| formula | symmetry | functional | result |
|---|---|---|---|
| monoclinic Br6ClNp | C2/m | r2SCAN+rVV10 shifted to the HSE06 gap | refractive index at long wavelengths 2.09; electronic permittivity 4.39; refractive index at 589 nm 2.53; birefringence at long wavelengths 0.088; birefringence at 589 nm 0.177; onset of direct absorption at 1 per μm 1.88 eV |
| rhombohedral BaBiCaI | R-3m | r2SCAN+rVV10 shifted to the HSE06 gap | refractive index at long wavelengths 2.46; electronic permittivity 6.05; refractive index at 589 nm 2.83; birefringence at long wavelengths 0.044; birefringence at 589 nm 0.135; onset of direct absorption at 1 per μm 2.48 eV |
| tetragonal Ca2SSb2Sr2 | I4/mmm | r2SCAN+rVV10 shifted to the HSE06 gap | refractive index at long wavelengths 2.82; electronic permittivity 7.96; refractive index at 589 nm 3.48; birefringence at long wavelengths 0.118; birefringence at 589 nm 0.235; onset of direct absorption at 1 per μm 1.69 eV |
| monoclinic CsF2Tl | C2/m | r2SCAN shifted to the HSE06 gap | refractive index at long wavelengths 1.74; electronic permittivity 3.03; refractive index at 589 nm 1.78; birefringence at long wavelengths 0.023; birefringence at 589 nm 0.029; Abbe number 27 |
| Y2CuO4 | I4/mmm | r2SCAN shifted to the HSE06 gap | refractive index at long wavelengths 2.21; electronic permittivity 4.86; refractive index at 589 nm 2.35; birefringence at long wavelengths 0.446; birefringence at 589 nm 0.616; Abbe number 8.7 |
| monoclinic Cl4I2NpRb2 | C2/m | r2SCAN+rVV10 shifted to the HSE06 gap | refractive index at long wavelengths 1.80; electronic permittivity 3.23; refractive index at 589 nm 1.85; birefringence at long wavelengths 0.094; birefringence at 589 nm 0.122; Abbe number 20 |
| monoclinic Br2Cu2ITl | P2_1/m | r2SCAN+rVV10 shifted to the HSE06 gap | refractive index at long wavelengths 2.26; electronic permittivity 5.09; refractive index at 589 nm 2.37; birefringence at long wavelengths 0.057; birefringence at 589 nm 0.071; Abbe number 15 |
| monoclinic As6Ba3Th2Zr | C2/m | r2SCAN+rVV10 shifted to the HSE06 gap | refractive index at long wavelengths 3.78; electronic permittivity 14.3; refractive index at 589 nm 3.33; birefringence at long wavelengths 0.242; birefringence at 589 nm 0.639; onset of direct absorption at 1 per μm 0.78 eV |
| trigonal F9K3Mg2Pd | P-3m1 | r2SCAN shifted to the HSE06 gap | refractive index at long wavelengths 1.46; electronic permittivity 2.15; refractive index at 589 nm 1.47; birefringence at long wavelengths 0.003; birefringence at 589 nm 0.004; Abbe number 71 |
| Ba2HoInSe5 | Cmc21 | r2SCAN+rVV10 shifted to the HSE06 gap | refractive index at long wavelengths 2.47; electronic permittivity 6.11; refractive index at 589 nm 2.72; birefringence at long wavelengths 0.065; birefringence at 589 nm 0.078; onset of direct absorption at 1 per μm 2.18 eV |
| rhombohedral At2Dy2Si | R-3m | r2SCAN+rVV10 shifted to the HSE06 gap | refractive index at long wavelengths 3.59; electronic permittivity 12.9; refractive index at 589 nm 2.39; birefringence at long wavelengths 0.946; birefringence at 589 nm 1.544; onset of direct absorption at 1 per μm 0.83 eV |
| orthorhombic Cl5Cs2FPb2 | Amm2 | r2SCAN+rVV10 shifted to the HSE06 gap | refractive index at long wavelengths 1.90; electronic permittivity 3.61; refractive index at 589 nm 1.98; birefringence at long wavelengths 0.141; birefringence at 589 nm 0.182; Abbe number 14 |
| monoclinic K2NaO3Tl | P2_1/c | r2SCAN shifted to the HSE06 gap | refractive index at long wavelengths 1.84; electronic permittivity 3.39; refractive index at 589 nm 1.95; birefringence at long wavelengths 0.070; birefringence at 589 nm 0.095; onset of direct absorption at 1 per μm 2.70 eV |
| Ni(SCN)2 | C2/m | r2SCAN+rVV10 shifted to the HSE06 gap | refractive index at long wavelengths 2.15; electronic permittivity 4.63; refractive index at 589 nm 2.26; birefringence at long wavelengths 0.632; birefringence at 589 nm 0.709; Abbe number 13 |
| Na2ZnSnO4 | P2/m | r2SCAN shifted to the HSE06 gap | refractive index at long wavelengths 1.82; electronic permittivity 3.30; refractive index at 589 nm 1.85; birefringence at long wavelengths 0.076; birefringence at 589 nm 0.083; Abbe number 36 |
| monoclinic Bi2CaO6Ru | C2 | r2SCAN shifted to the HSE06 gap | refractive index at long wavelengths 2.53; electronic permittivity 6.38; refractive index at 589 nm 2.60; birefringence at long wavelengths 0.169; birefringence at 589 nm 0.327; onset of direct absorption at 1 per μm 1.79 eV |